Q: What does r2SCAN meta-GGA give for B3 Nb2 [Cmcm, orthorhombic]?
A: The a-axis plasma energy is 5.7 eV, the plasma frequency along the b axis is 4.8 eV and the plasma energy along the c axis is 6.4 eV.

Task: estimate the r2SCAN meta-GGA result for Cu1 Sb2 Tb1 [P4/nmm, tetragonal].
Answer: ω_p 5.1 eV, v_F,rms 0.87 ×10⁶ m/s, Fermi-level density of states g(E_F) summed over spin 0.31 per eV per atom, λ_ep 0.42, transport EPC parameter 0.48 and phonon energy at which the cumulative transport electron-phonon coupling reaches half its total 12 meV

Q: What does r2SCAN meta-GGA give for Al1 C2 In1 Nb4 [P-6m2, hexagonal]?
A: The ω_p is 4.3 eV, the v_F,rms is 0.49 ×10⁶ m/s, the Fermi-level density of states g(E_F) summed over spin is 0.45 per eV per atom, the λ_ep is 0.41, the transport EPC parameter is 0.43 and the phonon energy at which the cumulative transport electron-phonon coupling reaches half its total is 24 meV.

Q: What does r2SCAN meta-GGA give for Hf1 N1 Zr3 [Pm-3m, cubic]?
A: The ω_p is 4.3 eV, the v_F,rms is 0.39 ×10⁶ m/s, the Fermi-level density of states g(E_F) summed over spin is 0.89 per eV per atom, the λ_ep is 0.52, the transport EPC parameter is 0.52 and the phonon energy at which the cumulative transport electron-phonon coupling reaches half its total is 17 meV.

Q: What does r2SCAN meta-GGA give for HoPtAs [P63/mmc]?
A: The ω_p is 3.1 eV, the v_F,rms is 0.59 ×10⁶ m/s, the logarithmic moment ω_ln of the Eliashberg function is 8.6 meV, the coupling-weighted RMS phonon energy is 12 meV, the Eliashberg function moment 2∫ω α²F(ω) dω is 48 meV² and the phonon energy at 50% of the integrated e-ph coupling strength λ is 9.4 meV.

Task: estimate the PBEsol + spin-orbit coupling result for Bi1 Pd1 [P6_3/mmc, hexagonal].
Answer: ω_p 6.0 eV, v_F,rms 0.78 ×10⁶ m/s, Fermi-level density of states g(E_F) summed over spin 0.50 per eV per atom, λ_ep 0.45, transport EPC parameter 0.44 and phonon energy at which the cumulative transport electron-phonon coupling reaches half its total 8.9 meV

Task: estimate the r2SCAN meta-GGA result for B1 Na1 Pt3 [P6/mmm, hexagonal].
Answer: ω_p 5.4 eV, v_F,rms 0.78 ×10⁶ m/s, logarithmic moment ω_ln of the Eliashberg function 13 meV, coupling-weighted RMS phonon energy 26 meV, Eliashberg function moment 2∫ω α²F(ω) dω 140 meV² and phonon energy at 50% of the integrated e-ph coupling strength λ 11 meV

Task: estimate the r2SCAN meta-GGA result for TbNiGe2 [Cmcm].
Answer: a-axis plasma energy 5.1 eV, plasma frequency along the b axis 3.6 eV and plasma energy along the c axis 5.0 eV

Q: What does PBEsol + spin-orbit coupling give for Hf2 Se1 [P6_3/mmc, hexagonal]?
A: The a-axis plasma energy is 2.7 eV and the plasma energy along the c axis is 1.4 eV.

Task: estimate the r2SCAN meta-GGA result for Sb4 Ta5 [I4/m, tetragonal].
Answer: ω_p 2.9 eV, v_F,rms 0.40 ×10⁶ m/s, Fermi-level density of states g(E_F) summed over spin 0.42 per eV per atom, λ_ep 0.36, transport EPC parameter 0.36 and phonon energy at which the cumulative transport electron-phonon coupling reaches half its total 12 meV

Q: What does r2SCAN meta-GGA give for Pd3 Ru1 Sc4 [P4/mmm, tetragonal]?
A: The ω_p is 5.5 eV, the v_F,rms is 0.66 ×10⁶ m/s, the Fermi-level density of states g(E_F) summed over spin is 0.45 per eV per atom, the λ_ep is 0.22, the transport EPC parameter is 0.27 and the phonon energy at which the cumulative transport electron-phonon coupling reaches half its total is 10 meV.

Q: What does PBEsol + spin-orbit coupling give for Te3 Y1 [Cmcm, orthorhombic]?
A: The ω_p is 5.7 eV, the v_F,rms is 1.20 ×10⁶ m/s, the logarithmic moment ω_ln of the Eliashberg function is 12 meV, the coupling-weighted RMS phonon energy is 13 meV, the Eliashberg function moment 2∫ω α²F(ω) dω is 58 meV² and the phonon energy at 50% of the integrated e-ph coupling strength λ is 12 meV.

Task: estimate the r2SCAN meta-GGA result for NiPtSi2 [P21/m].
Answer: ω_p 4.7 eV, v_F,rms 0.54 ×10⁶ m/s, Fermi-level density of states g(E_F) summed over spin 0.40 per eV per atom, λ_ep 0.43, transport EPC parameter 0.48 and phonon energy at which the cumulative transport electron-phonon coupling reaches half its total 17 meV

Task: estimate the r2SCAN meta-GGA result for TiAl3-type HfGa3.
Answer: ω_p 5.6 eV, v_F,rms 0.91 ×10⁶ m/s, Fermi-level density of states g(E_F) summed over spin 0.24 per eV per atom, λ_ep 0.29, transport EPC parameter 0.31 and phonon energy at which the cumulative transport electron-phonon coupling reaches half its total 15 meV

Q: What does PBEsol + spin-orbit coupling give for Pd6Sn2As [P-62m]?
A: The ω_p is 3.9 eV, the v_F,rms is 0.71 ×10⁶ m/s, the Fermi-level density of states g(E_F) summed over spin is 0.19 per eV per atom, the λ_ep is 0.24, the transport EPC parameter is 0.24 and the phonon energy at which the cumulative transport electron-phonon coupling reaches half its total is 8.0 meV.

Task: estimate the r2SCAN meta-GGA result for Ge2 S1 Sc3 [Immm, orthorhombic].
Answer: ω_p 3.7 eV, v_F,rms 0.51 ×10⁶ m/s, logarithmic moment ω_ln of the Eliashberg function 17 meV, coupling-weighted RMS phonon energy 22 meV, Eliashberg function moment 2∫ω α²F(ω) dω 160 meV² and phonon energy at 50% of the integrated e-ph coupling strength λ 19 meV